We ran r2SCAN+rVV10 on the reaction ZrCp(NMe2)3 → Zr(C5H5)(NMe2)2* + NMe2* (dissociative adsorption) on bare β-Si3N4(0001) (1.50 nm² cell) and found that its post-reaction bond distance R(Zr-N) of the newly formed bond is 2.41 Å and its post-reaction bond distance R(N-Si) of the newly formed bond is 1.73 Å.